{"compound": "AgV2O6", "space_group": "P-1, triclinic", "system": "neutral vanadium on the Ag site, 36 atoms/cell", "method": "DFT (r2SCAN)", "net μ_spin per cell [Bohr magnetons]": 0.000, "maximum local spin moment [Bohr magnetons]": 0.000}
{"compound": "CaTiO3", "space_group": "R-3", "system": "neutral Ca-on-Ti antisite, 40-atom cell", "method": "DFT (r2SCAN)", "net μ_spin per cell [Bohr magnetons]": 2, "maximum local spin moment [Bohr magnetons]": 0.506}